Calculated properties

[r²SCAN] perovskite F3KNi, biaxially strained by -1.5% in the (001) plane: net magnetic moment μ = 0.00 μB/atom
[LDA] Ni4Pt (No. 87), biaxially strained by +2.4% in the (001) plane: net magnetic moment μ = 0.56 μB/atom
[PBEsol] Cl3FMnTl2 (No. 71) (remark: not the ground state): net magnetic moment μ = 0.71 μB/atom
[rMS-RPBEl] FePd (No. 166): net magnetic moment μ = 1.68 μB/atom; vs experiment: FePd (disordered fcc, Fm-3m): saturation moment per atom 1.5 μB (298 K, atomically disordered)